{"compound": "bixbyite In₂O₃", "space_group": "Ia-3, cubic", "system": "cadmium at the indium position, In site with O coordination number 6 and average bond distance 2.19 Å, supercell moment 1 μB for charge 0, 0 μB for charge -1", "method": "HSE06", "remark": "such values missed their lab check", "full width at half maximum of the emission band at 0 K for electron capture at charge 0 [eV]": 0.43}
{"compound": "ordered Hf₀.₅Zr₀.₅O₂", "space_group": "Pc, monoclinic", "system": "silver at the hafnium position, total spin moment of 1 μB in the 0 charge state and 0 μB in the -1 charge state", "method": "r²SCAN", "remark": "such values missed their lab check", "full width at half maximum of the emission band at 0 K for electron capture at charge 0 [eV]": 0.48}
{"compound": "beta-Si3N4", "space_group": "P63/m", "system": "Hf on Si's site next to a vacancy of N, on the N site with 3 Si neighbours at a mean 1.73 Å, net spin 1 μB at charge 0 and 0 μB at charge -1", "method": "HSE06", "remark": "such values missed their lab check", "full width at half maximum of the emission band at 0 K for electron capture at charge 0 [eV]": 0.53, "luminescence band width at 0 K for capture of a hole by the defect with charge -1 [eV]": 0.52}
{"compound": "monoclinic HfO2", "space_group": "P21/c", "system": "N on O's site next to Ta on Hf's site, on the O site with 3 Hf neighbours at a mean 2.08 Å, net spin 1 μB at charge +3 and 0 μB at charge +2, in a metastable form at charge +2", "method": "DD-r2SCAN", "remark": "one charge is never the lowest (negative U); the pair isn't bound at some charges; the host also self-traps holes; such values missed their lab check", "luminescence band width at 0 K for capture of a hole by the defect with charge +2 [eV]": 0.56}
{"compound": "zinc-blende GaAs", "system": "tungsten at an interstitial site, total spin moment of 3 μB in the +3 charge state and 2 μB in the +2 charge state", "method": "HSE06", "remark": "such values missed their lab check", "full width at half maximum of the emission band at 0 K for electron capture at charge +3 [eV]": 0.12}
{"compound": "4H-SiC", "system": "defect pair of a silicon vacancy defect and carbon on the silicon site, hexagonal and quasi-cubic Si sites, net spin 2 μB at charge 0 and 3 μB at charge -1, metastable configuration at charge 0", "method": "r²SCAN", "remark": "may be a broken-symmetry spin state; the spin is unsure; such values missed their lab check", "full width at half maximum of the emission band at 0 K for electron capture at charge 0 [eV]": 0.31, "luminescence band width at 0 K for capture of a hole by the defect with charge -1 [eV]": 0.31}
{"compound": "monoclinic ZrO₂", "space_group": "P2₁/c, monoclinic", "system": "silver at the zirconium position, total spin moment of 0 μB in the -1 charge state and 1 μB in the -2 charge state", "method": "r²SCAN", "remark": "the host also self-traps holes; such values missed their lab check", "luminescence band width at 0 K for capture of a hole by the defect with charge -2 [eV]": 0.45}
{"compound": "wurtzite ZnO", "space_group": "P63mc", "system": "Mo on Zn's site, net spin 0 μB at charge +4 and 1 μB at charge +3", "method": "HSE06", "remark": "an unsure charge correction; such values missed their lab check", "full width at half maximum of the emission band at 0 K for electron capture at charge +4 [eV]": 0.47}